Calculated properties

Q: What does GGA-PBEsol give for B_Si at the (103)[010] symmetric tilt grain boundary in C11b MoSi2 (one solute atom per 0.99 nm²) (remark: not checked against measurements)?
A: The segregation energy at the most stable site, relative to a substitutional site in bulk MoSi2 (negative = favorable segregation) is -0.38 eV.